Calculations on the (010) surface of CuBiO2 (space group C2/m) (7.2 Å film) with r2SCAN+D3(BJ) yield an ionization potential of 4.52 eV.

With r²SCAN, we obtain for a freestanding sheet of TiS2 (titanium disulfide) (space group No. 186) (1 layer) an ionization potential of 6.02 eV.

Calculations on the (110) surface of CaCuAs (space group I41md) (4.3 Å film) with HSEsol+SOC (remark: doubtful: this k-mesh is coarse for a metal) yield an ionization potential of 4.29 eV.

With HISS, we obtain for a freestanding sheet of Bi2Sb2S3Te3 (space group No. 10) (3 layers) an ionization potential of 5.41 eV.

With GGA-PBEsol, we obtain for the (11-20) face of Ga2Al2P3As (space group No. 156) (9.7 Å film) an ionization potential of 5.53 eV.

With TASK, we obtain for the (010) face of RhAsS (space group No. 29) (5.8 Å film) an ionization potential of 4.90 eV.

Calculations on the (11-20) face of CuInS2 (copper indium sulfide) (space group No. 160) (9.7 Å film) with r2SCAN+D4 yield an ionization potential of 4.71 eV. In the lab, CuInS2 (I-42d) shows an ionisation energy of 5.05 eV.

With r²SCAN, we obtain for the (100) face of Ba2InO3Br (space group No. 129) (10.6 Å film) an ionization potential of 4.79 eV.

Calculations on a neutral Se vacancy (next to 3 Bi and 2 Sb) in a sheet of Bi2Sb2S3Se3 (30-atom cell) with HSE yield an ionization potential of 5.32 eV.

Calculations on a freestanding sheet of HfPt3Se8 (space group No. 12) (1 layer) with HSE06+D3 yield an ionization potential of 5.79 eV.

Calculations on a freestanding sheet of rhombohedral chromium(III) chloride (2 layers) with mBEEF yield an ionization potential of 7.79 eV.

With GGA-PBEsol, we obtain for the (100) surface of MgCd4O5 (space group I-4) (7.8 Å film) an ionization potential of 5.62 eV.